{"compound": "pristine monoclinic ZrO₂(-111)", "system": "surface Zr atom (bonded to 6 O, and to O of the adsorbate; 0.8 Å below the adsorbate-free surface's top heavy atom; one of 2 alike) beside intact adsorbed HCOOH, at a coverage of 0.75/nm²", "method": "r²SCAN on r²SCAN+rVV10 geometries", "remark": "at best metastable, as a reacted form is lower", "Bader charge of Zr (ground state) [e]": 2.64, "Bader charge of Zr (with the core hole, counting its charge) [e]": 2.70, "range of the initial-state Zr 3d5/2 shifts over the like atoms (highest less lowest) [eV]": 0.13}